| compound | space group | case | method | result |
|---|---|---|---|---|
| WTiV2O8 | Pm | +3.6% shear strain between [010] and [001] | SevenNet-0 (machine-learned potential) | strain energy per atom 1.815 meV atom⁻¹; shear stress 1.592 GPa |
| HfZrCl₈ | P-1, triclinic | (100) in-plane biaxial strain of -3.6% | PET-MAD-S 1.6+D3(BJ) (machine-learned potential) | strain energy per atom 5.089 meV atom⁻¹; ⟨σ_∥⟩ (tension positive) -0.890 GPa |
| HfZr₃O₈ | P-4m2, tetragonal | +3.6% uniaxial deformation along [001], cell otherwise fixed | PET-OMat-S (machine-learned potential) | strain energy per atom 10.38 meV atom⁻¹; uniaxial stress (tension positive) 7.466 GPa |
| BaSrZr₂O₆ | Pmm2, orthorhombic | +1.5% biaxial strain in (001), no Poisson relaxation | PBE | strain energy per atom 7.218 meV atom⁻¹; ⟨σ_∥⟩ (tension positive) 4.987 GPa |